* O3 adsorbed on Ir(211) precovered with 9.1 O per nm², 1.09 nm² cell: r2SCAN+rVV10//rev-vdW-DF2 (remark: the same calculation in rev-vdW-DF2 missed its lab check on clean surfaces; the layer rearranges into a higher form than its reference, and a lower one may exist; an adsorbed state may be short-lived; it may split as it lands; a stray imaginary mode, so a lower structure may lie near; the layer has a lower arrangement that the search missed; the search may have missed a lower arrangement of the layer) ΔΔE_ads vs. clean surface (positive = weaker binding) 2.31 eV
* NH2(ads) on PhEt/Mo(321) (PhEt coverage 1.2 nm⁻²), 1.67 nm² cell, PhEt: ethylbenzene: rev-vdW-DF2 (remark: this method missed its lab check on clean surfaces; the clean surface's cell may differ in width) ΔΔE_ads vs. clean surface (positive = weaker binding) 0.04 eV
* CH3CHI adsorbed on Ru(0001) precovered with 1.3 dmpd per nm², 1.59 nm² cell, dmpd: 2,4-dimethylpentadienyl: optB88-vdW//rev-vdW-DF2 (remark: the same calculation in rev-vdW-DF2 missed its lab check on clean surfaces; the clean surface's cell may differ in width) ΔΔE_ads vs. clean surface (positive = weaker binding) -1.55 eV